NaCl in P6_3/mmc, No. 194 by r²SCAN → volumetric mass density 1.80 g cm⁻³, cohesive energy per atom 3.23 eV atom⁻¹; vs observed: NaCl (Fm-3m): cohesive energy 640 kJ/mol (enthalpy of atomization); NaCl (rock salt, Fm-3m): density 2.2 g/cm³ (290 K)
SnF2 in C2/c, No. 15 by rev-vdW-DF2 → volumetric mass density 4.87 g cm⁻³, ΔE vs. competing phases -42 meV/atom; vs observed: SnF2 (monoclinic, C2/c): density 4.78 g/cm³ (292 K)
Ca3B2N4 in Pm-3m, No. 221 by r²SCAN → volumetric mass density 2.59 g cm⁻³, ΔE vs. competing phases 27 meV/atom, cohesive energy per atom 5.53 eV atom⁻¹; vs observed: Ca3B2N4 (β, cubic, Im-3m): density 2.511 g/cm³ (calculated from X-ray cell)
SmLuO3 in P63cm by r²SCAN → volumetric mass density 8.24 g cm⁻³
BeWN2 in R3m by r²SCAN → volumetric mass density 10.34 g cm⁻³, ΔE vs. competing phases -89 meV/atom, cohesive energy per atom 6.25 eV atom⁻¹
Li2HgSiTe4 in I-42m by r²SCAN → volumetric mass density 5.11 g cm⁻³, ΔE vs. competing phases 5 meV/atom, cohesive energy per atom 2.71 eV atom⁻¹
LaAuGeH in P-3m1, No. 164 by r²SCAN → volumetric mass density 9.30 g cm⁻³, ΔE vs. competing phases 4 meV/atom, DOS(E_F) 0.27 per eV per atom
Na2MgGeO4 in I-4 by GGA-PBEsol → volumetric mass density 3.24 g cm⁻³